Computed values

formula, space group, case, theory, remark, surface energy [J/m²]
Zr5Mo, C2/m, (201) surface, r2SCAN, -, 1.70
Be2SeS, I-42d, (110) surface, r2SCAN, -, 0.62
(221)-oriented Al3MnN4 surface, "P-43m, #215", -, r2SCAN, -, 1.99
(001)-oriented Sr14Ge11N6 surface, "Pmmn, #59", terminated at a different atomic plane, r2SCAN+rVV10, -, 0.95
(110)-oriented NbAlNa2O5 surface, "Ima2, #46", -, r2SCAN, may be polar, 1.91
(102)-oriented Ni2Fe surface, "I4/mmm, #139", -, r2SCAN, -, 2.41
ErPtGa5, P4/mmm, (102) surface, r2SCAN, -, 0.96
(10-14)-oriented TaZrC2 surface, "R-3m, #166", -, r2SCAN, -, 1.67
(211)-oriented Fe2BaSb2 surface, "I4/mmm, #139", -, r2SCAN, -, 0.81
(310)-oriented Pu2C3-type Y2C3 surface, -, -, r2SCAN, -, 1.21
(11-23)-oriented Ta2Li2TeO9 surface, "R3c, #161", -, r2SCAN, -, 1.34
(11-20)-oriented GaGeP surface, "P3m1, #156", -, r2SCAN, -, 0.97
Cs2MnWN4, Cm, (31-1) surface, r2SCAN, -, 0.48
(001)-oriented RuY3Se2 surface, "Immm, #71", -, r2SCAN, -, 0.61
(001)-oriented SnLi2S3 surface, "C2/m, #12", -, r2SCAN+rVV10, -, 0.58
AgMg2InS4, Cmmm, (111) surface, r2SCAN, -, 0.62
(111)-oriented ordered BeIn0.5Ga1.5SnAs4 surface, "P2, #3", -, r2SCAN, may be polar, 0.85
Mg2ZnN2, R-3m, (11-20) surface, r2SCAN, -, 1.14
NiAs-type MgTe, P63/mmc, (11-24) surface, r2SCAN, -, 0.41
(001)-oriented PbLuDy2B surface, "P4/mmm, #123", -, r2SCAN, -, 1.26
CuTe2, Pa-3, (201) surface, LDA, -, 0.47
(110)-oriented Hf2In8O15 surface, "C2/c, #15", -, r2SCAN, -, 0.52
(111)-oriented Ru6Nb2B surface, "Fm-3m, #225", -, r2SCAN, -, 2.85
ZnBe3Te4, Pmn21, (230) surface, r2SCAN, -, 0.35